{"compound": "Au-Mg-Cu compound AuMgCu2", "space_group": "P4/mmm, #123", "system": "same cell size and shape as AuAgCu2", "method": "LDA", "remark": "doubtful: it relaxed to a cell whose proportions differ from the given one's by over 8%", "D(E) averaged from about 0.2 eV below to about 0.2 eV above EF [states/eV per atom]": 0.330, "mean Fermi velocity ⟨vF⟩ [10⁵ m/s]": 9.037}